First-principles data

Within r2SCAN, an O atom (bonded to 1 In, 1 Ga and 1 Zn; to 2 In, 1 Ga and 1 Zn without the defect; 1.81 Å from the defect) at an O vacancy (charge +2; the missing O was bonded to 1 In, 1 Ga and 1 Zn; nearest metals In at 2.2 Å, Ga at 2.3 Å, Zn at 2.4 Å, Zn at 3.2 Å and Zn at 3.3 Å) in amorphous In-Ga-Zn-O (In:Ga:Zn = 1:1:2) (remark: not checked against measurements; a learned potential made the glass; without the cell's charged background, about 0.2 eV higher per unit of positive charge; with the core hole its sign may differ) is found to have an O 1s binding energy shift in the initial-state approximation, relative to the O mean in the pristine film of -0.19 eV and a ΔE_B(O 1s, initial state) with respect to the same site in the defect-free cell of 0.52 eV.